DFT results

Formula & Space group & System & Method & Conductivity mass for n-type doping of 10²¹ cm⁻³ at 600 K [m_0] & Nv*K* at 600 K for an electron density of 10²¹ cm⁻³ & (S²σ)_max for electron doping along the highest-PF axis (CRTA, τ = 10 fs, T = 600 K) [μW/(cm K²)] & Hole transport effective mass at 600 K and a carrier density of 10²¹ cm⁻³ [m_0] & Fermi surface complexity factor at a hole concentration of 10²¹ cm⁻³ and 600 K & (S²σ)_max for hole doping along the highest-PF axis (CRTA, τ = 10 fs, T = 600 K) [μW/(cm K²)] \\
\hline
α-palladium(II) chloride & Pnnm & temperature: 600, doping: 21 & r²SCAN & 1.22 & 3.6 & 116.4 & 3.65 & 2.1 & 61.1 \\